Simulation summary

At the HSE06 level, a neutral Ag antisite on the Cu site (Ag_Cu) in Cu4AgTi (space group F-43m, No. 216) (24-atom cell) shows a near-Fermi-level density of states (DOS, window half-width ≈ 0.4 eV) of 0.424 states/eV per atom. According to TM, a neutral Ag antisite on the Pd site (Ag_Pd) (next to 4 Ag, 2 Bi and 6 Pd) in BiAg2Pd5 (space group C2/m, No. 12) (32-atom cell) has a near-Fermi-level density of states (DOS, window half-width ≈ 0.4 eV) of 0.446 states/eV per atom. At the r2SCAN level, a neutral Fe vacancy (site 2 of 3) in Fe4Co3NiB4 (space group Amm2) (36-atom cell) shows a near-Fermi-level density of states (DOS, window half-width ≈ 0.4 eV) of 0.552 states/eV per atom, a spin polarisation in the vicinity of the Fermi level of -52.14 %, a total spin moment per cell of 39.04 Bohr magnetons and a max. atomic spin moment ms of 2.747 Bohr magnetons. At the LDA level, Zr2Hf2C2SO (space group P2/m, No. 10) shows a near-Fermi-level density of states (DOS, window half-width ≈ 0.4 eV) of 0.287 states/eV per atom. At the r2SCAN level, Mo16Nb2C9 (space group Cm, No. 8) (far pair) shows a near-Fermi-level density of states (DOS, window half-width ≈ 0.4 eV) of 0.578 states/eV per atom and an energy change ΔE on forming the pair from isolated defects of -0.001 eV. According to vdW-DF-cx, Al incorporated on the Ge sublattice (Al_Ge) (4-fold site) in Ir4La2Ge3Si (space group C222, No. 21) (1 in 9) has a near-Fermi-level density of states (DOS, window half-width ≈ 0.4 eV) of 0.550 states/eV per atom. According to PBEsol, RhAg8 (space group I4/mmm) has a near-Fermi-level density of states (DOS, window half-width ≈ 0.4 eV) of 0.459 states/eV per atom. At the HSE06 level, LaTi2Ir2 (space group I4/mmm) shows a near-Fermi-level density of states (DOS, window half-width ≈ 0.4 eV) of 0.753 states/eV per atom. According to HSE06, the neutral O interstitial (O_i) in Cr5V3 (space group P4/mmm, No. 123) (32-atom cell) has a near-Fermi-level density of states (DOS, window half-width ≈ 0.4 eV) of 0.443 states/eV per atom. At the r²SCAN-L level, a neutral Ni interstitial in NiSn2 (space group Fm-3m) (24-atom cell) shows a near-Fermi-level density of states (DOS, window half-width ≈ 0.4 eV) of 0.428 states/eV per atom. At the r²SCAN+rVV10 level, Cr incorporated on the Cu sublattice (Cr_Cu) (2-fold site) in paramelaconite (Cu4O3) (1 in 16) shows a near-Fermi-level density of states (DOS, window half-width ≈ 0.4 eV) of 0.231 states/eV per atom, a spin polarisation in the vicinity of the Fermi level of -0.59 % and a total spin moment per cell of 11.6 Bohr magnetons. At the HSE06 level, Sn3InAu2 (space group P-6m2, No. 187) shows a near-Fermi-level density of states (DOS, window half-width ≈ 0.4 eV) of 0.407 states/eV per atom. According to PBEsol, Ge incorporated on the Al sublattice (Ge_Al) (next to 8 Ni) in Al4CuNi3 (space group Pmmm, No. 47) (1 in 16) has a near-Fermi-level density of states (DOS, window half-width ≈ 0.4 eV) of 0.330 states/eV per atom. According to PBEsol, the neutral O interstitial (O_i) in Ga2MoNb2 (space group P4/mbm, No. 127) (30-atom cell) has a near-Fermi-level density of states (DOS, window half-width ≈ 0.4 eV) of 0.453 states/eV per atom. At the r²SCAN+rVV10 level, a neutral vacant Ti site (Va_Ti) in TiSi (space group Cmmm, No. 65) (32-atom cell) shows a near-Fermi-level density of states (DOS, window half-width ≈ 0.4 eV) of 0.574 states/eV per atom. At the optB88-vdW level, Fe substituting for Rh (4-fold site) in YRh6Si4 (space group P-6m2) (1 in 18) shows a near-Fermi-level density of states (DOS, window half-width ≈ 0.4 eV) of 0.434 states/eV per atom. At the BEEF-vdW level, Mo substituting for V in ZrVRh6 (space group P4/mmm) (1 in 4) shows a near-Fermi-level density of states (DOS, window half-width ≈ 0.4 eV) of 0.764 states/eV per atom. According to HSE06, Al incorporated on the In sublattice (Al_In) in InPd6Cr (space group Pmmm, No. 47) (1 in 4) has a near-Fermi-level density of states (DOS, window half-width ≈ 0.4 eV) of 0.553 states/eV per atom, a total spin moment per cell of 0.001 Bohr magnetons and a max. atomic spin moment ms of 3.608 Bohr magnetons. According to PBEsol, a neutral vacant Sb site (Va_Sb) (4-fold site) in LaMgSb2 (space group P4/nmm, No. 129) (32-atom cell) has a near-Fermi-level density of states (DOS, window half-width ≈ 0.4 eV) of 0.505 states/eV per atom. According to r²SCAN-L, a neutral Nb vacancy in K3TiNb2O9 (space group P-3m1) (30-atom cell) has a near-Fermi-level density of states (DOS, window half-width ≈ 0.4 eV) of 0.386 states/eV per atom. At the LDA level, Au5Y3 (space group P-62m, No. 189) shows a near-Fermi-level density of states (DOS, window half-width ≈ 0.4 eV) of 0.606 states/eV per atom. At the HSE06 level, Fe incorporated on the Ru sublattice (Fe_Ru) in ZnCoRuTa (space group F-43m, No. 216) (1 in 8) shows a near-Fermi-level density of states (DOS, window half-width ≈ 0.4 eV) of 0.070 states/eV per atom. At the r2SCAN level, Bi incorporated on the Ca sublattice (Bi_Ca) in orthorhombic perovskite VCaO3 (1 in 8) shows a near-Fermi-level density of states (DOS, window half-width ≈ 0.4 eV) of 0.371 states/eV per atom, a spin polarisation in the vicinity of the Fermi level of 97.64 % and a max. atomic spin moment ms of 1.015 Bohr magnetons. According to mBEEF, Pt incorporated on the Sn sublattice (Pt_Sn) in NiAs-type CuSn (1 in 16) has a near-Fermi-level density of states (DOS, window half-width ≈ 0.4 eV) of 0.341 states/eV per atom. At the mBEEF level, Br incorporated on the Se sublattice (Br_Se) (site 1 of 2) in NiPd3Se6 (space group R3, No. 146) (1 in 24) (remark: doubtful) shows a near-Fermi-level density of states (DOS, window half-width ≈ 0.4 eV) of 0.479 states/eV per atom. According to r2SCAN, Pd substituting for Ir in IrAl3 (space group P63/mmc) (5.56% Pd) has a near-Fermi-level density of states (DOS, window half-width ≈ 0.4 eV) of 0.200 states/eV per atom. According to GAM, Mn3Nb2Ti (space group P4/mmm, No. 123) has a near-Fermi-level density of states (DOS, window half-width ≈ 0.4 eV) of 0.656 states/eV per atom and a spin polarisation in the vicinity of the Fermi level of -32.93 %. According to rev-vdW-DF2, Hf incorporated on the Nb sublattice (Hf_Nb) (next to 4 Mo and 4 Rh) in RhMo3Nb4 (space group Pmmm, No. 47) (1 in 16) has a near-Fermi-level density of states (DOS, window half-width ≈ 0.4 eV) of 0.672 states/eV per atom. At the r²SCAN+SOC level, a neutral As-on-Sb antisite in Zr10CrSb4As (space group C2) (32-atom cell) shows a near-Fermi-level density of states (DOS, window half-width ≈ 0.4 eV) of 0.779 states/eV per atom. According to PBEsol, a neutral vacant S site (Va_S) (site 2 of 2) in MnTiZr2S6 (space group R3, No. 146) (30-atom cell) has a near-Fermi-level density of states (DOS, window half-width ≈ 0.4 eV) of 0.566 states/eV per atom, a spin polarisation in the vicinity of the Fermi level of -18.33 %, a total spin moment per cell of 10.95 Bohr magnetons and a max. atomic spin moment ms of 3.645 Bohr magnetons. According to HSE06, Cu incorporated on the Ge sublattice (Cu_Ge) in Al4CoSc2Ge2 (space group I4/mmm, No. 139) (1 in 8) has a near-Fermi-level density of states (DOS, window half-width ≈ 0.4 eV) of 0.277 states/eV per atom. According to LDA, Si2C (space group I-4m2, No. 119) has a near-Fermi-level density of states (DOS, window half-width ≈ 0.4 eV) of 0.140 states/eV per atom.